DFT results

Compound, Space group, Case, Method, Result, experiment
tetragonal Ti3Al, "I4/mmm, tetragonal", at the lattice parameters of Ti3In, DFT (r2SCAN), mean distance to the nearest neighbour 2.865 Å; mean distance from the Al site to its 12 nearest neighbours 2.945 Å, -
MgZrRu4, F-43m, "+3% biaxial strain in the (001) plane, other dimensions held", hybrid DFT (HSE06), lowest optical phonon at the zone centre (negative if imaginary) -85.15 cm⁻¹, -
HfTiCSb, P63mc, -, PET-OMat-S (machine-learned potential), bulk modulus 137 GPa, -
scheelite-type CaMoO4, I41/a, "+1% biaxial strain in the (110) plane, other dimensions held", HSE06+BSE, binding energy of the lowest direct exciton 1.482 eV; energy of the lowest bright exciton 3.941 eV; refractive index at 589 nm with excitons 2.065, unstrained CaMoO4 (I41/a): refractive index 1.97